Simulation summary

UIr3B2 (space group P6/mmm, no. 191) by PBEsol+SOC => net magnetization 0.26 μ_B/atom
Ba3InO (space group Pm-3m, no. 221) by TM => volume per atom 32.5 Å³ per atom
HfSe2 (space group Pnma) by HSE => volume per atom 20.4 Å³ per atom
Ga2Al3AsSb4 (space group Cm), +1% uniaxial strain along [010] by r²SCAN (remark: doubtful) => conduction-band effective mass 0.09 m₀
MnPtCoGe (space group F-43m, no. 216) by MACE-MPA-0 (machine-learned potential) (remark: without LO-TO splitting) => highest Γ-point phonon frequency 212 1/cm
AlRu7 (space group P2/m, no. 10), cell parameters taken from AlCu7 by BEEF-vdW => electronic DOS in a window of about ±0.2 eV centered on the Fermi energy 0.978 states/eV per atom
Mg3S2Te (space group P-3m1, no. 164), -1% uniaxial deformation along [11-20] by HSE => mean lateral strain ε_lat 0.239 %
SiSe2 (space group P-3m1) by LDA => isotropic shear modulus μ (Hill approximation) 28.74 GPa, isotropic Young's modulus in the Voigt–Reuss–Hill (VRH) scheme 70.38 GPa, total energy with respect to the I-42d structure 18.35 meV/atom, Poisson's ratio νH in the Hill approximation 0.224
Rb2Ag2HfTe4 (space group C2/m, no. 12), under biaxial strain of +2% in the (001) plane, other dimensions fixed by HSE => calculated minimum direct band gap 0.595 eV
InAlPAs (space group R3m, no. 160) by r²SCAN => volume per atom 24.3 Å³ per atom
ordered Sn0.5Si0.5As (space group I-42d, no. 122) by r²SCAN => electronic DOS in a window of about ±0.2 eV centered on the Fermi energy 0.094 states/eV per atom
Cd5Hg2Te7 (space group R3m, no. 160) by r²SCAN => conduction-band effective mass 0.04 m₀